{"compound": "ScInS3", "system": "sheet", "method": "RPBE", "remark": "doubtful", "ionisation energy [eV]": 5.3}
{"compound": "AlIn", "space_group": "P4/mmm, #123", "system": "+4.5% uniaxial deformation along [001], cell otherwise fixed", "method": "PET-OMat-S (machine-learned potential)", "remark": "doubtful: it relaxed to a cell whose proportions differ from the given one's by over 8%", "min. optical phonon freq. at Γ (imag. as negative) [cm^-1]": 62.29}
{"compound": "HfSi4Ti2Zr", "space_group": "Pmmm, #47", "method": "vdW-DF-C09", "remark": "doubtful: it includes the strain energy of another functional's geometry", "formation energy [eV per atom]": -0.6}
{"compound": "O4SnZr", "space_group": "P-3m1, #164", "system": "+1.5% equibiaxial strain in (0001), other strain components zero", "method": "HSE06@PBE", "theoretical energy gap [eV]": 3.3}